Compound, Symmetry, Theory, B0 [GPa]
ordered Mg0.5Zn0.5S, "Cm, no. 8", r2SCAN meta-GGA, 68
Ca2MgRh3, P63/mmc, r2SCAN meta-GGA, 98
Sr3Cr2O6, "I4/mmm, no. 139", r²SCAN+U, 126
Ni3(O2)4, "R-3, no. 148", r²SCAN+U, 123
Mn5Ga3, "Cmmm, no. 65", r2SCAN meta-GGA, 78
Ba2AuGa7, "P-4m2, no. 115", r2SCAN meta-GGA, 56
Ca3Cu7Zn2, "R-3m, no. 166", r2SCAN meta-GGA, 80
BaScPt2Ga2, "P-3m1, no. 164", r2SCAN meta-GGA, 83
Cu2GeSiTe4, Fmm2, r²SCAN+rVV10, 44
YRh6Ge3Si, "P-6m2, no. 187", r2SCAN meta-GGA, 204
SrLaAgIn, "F-43m, no. 216", r2SCAN meta-GGA, 42
LaMg2, P63/mmc, r2SCAN meta-GGA, 36